We ran ωB97X-D3(BJ) on the product complex of the gas-phase ligand exchange Sc(Me-amd)Cp2 + SiH2Cl2 → ScCp2Cl + SiH2ClN(C(CH3)(NCH3))(CH3) (singlet; Me-amd: N,N'-dimethylacetamidinate) and found that its S − S(separated reactants) at 298 K and 1 bar is -210.9 J/(mol K) and its overall charge on the first reactant's atoms by Hirshfeld (stockholder) partitioning is 0.23 e. When Li on Hf's site in HfZrO4 in Cmmm (with the pure elements as reservoirs) is calculated with HSE (remark: a hybrid suits this metal reservoir poorly; not checked against measurements), the formation energy with the Fermi level at midgap is 6.89 eV, the most stable charge state with the Fermi level at midgap is -3 e and the charge-state -3 formation energy (EF at the VB maximum) is 14.93 eV. We ran RPBE//rev-vdW-DF2 on the SiCl3–Cl bond-breaking step SiCl4* → SiCl3* + Cl* on Si-terminated CoSi2(111) with 0.7 iPr-dad nm⁻² preadsorbed (1.49 nm² cell, iPr-dad: 1,4-diisopropyl-1,4-diazabutadiene) (remark: the clean surface's cell may differ in width; it binds differently on the clean surface) and found that its transition-state energy relative to that on the clean surface, both referenced to the gas phase is 0.02 eV. We ran rev-vdW-DF2 on Al(Me-amd)(CH3)2(ads) → Al(CH3)2(ads) + Me-amd(ads) on Al-terminated NiAl(100) (Me-amd: N,N'-dimethylacetamidinate) (remark: the barrier may be far too high, as the path may not begin at the reactant's lowest pose) and found that its aluminum-nitrogen distance in the activated complex (bond being broken) is 2.75 Å, its magnitude of the TS imaginary frequency with the slab atoms held fixed is 41 cm⁻¹ and its ZPVE correction to the forward barrier height is 0.03 eV. When SiHMe3 adsorbed on hydroxylated bixbyite Y2O3(111), with 3.1 bridging OH per nm² (molecular adsorption, coverage 0.52 nm⁻²) is calculated with r²SCAN+rVV10 (remark: not checked against measurements; at best metastable, as a reacted form is lower in r2SCAN+rVV10), the binding energy to the surface (negative if bound) is -0.65 eV. We ran PBEsol on r²SCAN geometries on an Ni atom dissolved interstitially in amorphous GeO2 (EF = E_CBM − Eg/2) (remark: not checked against measurements; a learned potential made the glass) and found that its preferred charge state is 1 e. When an Al atom (bonded to 1 F at 1.79 Å, 3 O at 1.83 to 1.90 Å and 1 As at 2.51 Å; bonded to the added F; 1.6 Å into the amorphous Al2O3 from the interface) at an As dangling bond (backed by two Ga and one In) with added F (charge -2; 0.7 Å into the amorphous Al2O3 from the interface) in a stack of Al2O3-on-In0.5Ga0.5As heterostructure with (110) substrate orientation is calculated with r²SCAN ΔSCF on HSE06 geometries (remark: atoms' shifts narrowly missed their lab check; one small model of the interface; the alloy is an ordered stand-in; the passivant doesn't stay bonded at the defect; the defect has rebonded away from its first site; the frozen core made Al's shifts 12% off in test molecules), the ΔEB(Al 2p) referenced to the average line position inside the a-Al2O3 layer without the defect is -1.44 eV. We ran GGA-PBEsol on Al diffusion along the Σ5 (001) twist grain boundary in fcc Cu (remark: the same calculation in r2SCAN missed its lab check) and found that its energy of substitutional Al above the most favourable Al configuration there is 0.00 eV and its energy of the Al–vacancy complex on Cu sites above the most stable Al configuration there is 0.60 eV. When H in an interstitial position adjacent to a Ca-on-Hf substitution in monoclinic HfO2 in P2_1/c (overall spin moment 1 μB when the defect charge is 0, 0 μB when it is -1) is calculated with r²SCAN (remark: one charge is never the lowest (negative U); such energies were too low in their lab check), the vertical emission energy for radiative electron capture at charge state 0 is 3.48 eV. When P-4m2 GaAlAs2 with 3.4×10²⁰ Te atoms/cm³ occupying 1.56% of the As positions (non-SOC calculation, ordered alloy host at its undoped r2SCAN lattice constants, periodic neutral impurity array) is calculated with LAK on r²SCAN geometries (remark: the same calculation in HSE06 missed its lab check; the sampled k-points may miss some valleys), the EF − EV is 2.115 eV, the energy upshift ΔE of the fundamental absorption edge is 0.173 eV, the m*e,opt is 0.311 mₑ and the bare plasma energy is 1.23 eV. When substitutional Ga adjacent to substitutional Au in diamond cubic Si in Fd-3m (charge -1, spin 1/2, about Cs symmetry, nucleus: Si with 3 Si at 2.32 to 2.37 Å and 1 Au at 2.39 Å, with the most spin, mean of 2 alike) is calculated with PBEsol on HSE06 geometries (remark: the isotropic part lacks core polarization), the ²⁹Si isotropic hyperfine coupling constant is -73.8 MHz and the b(²⁹Si) (A∥ = a + 2b) is -17.7 MHz. When cleavage fracture on a (001) plane decorated with Mn_Mo substitutional defects in MoSi2 in I4/mmm (C11b-type structure, Mn coverage 2.44 nm⁻² (1 per 4 in-plane primitive cells), neutral supercell, cut across a 1.33 Å interplanar gap, both faces Si-terminated) is calculated with r²SCAN, the cleavage stress σ at an opening of 2.2 Å (unrelaxed) is 5.00 GPa.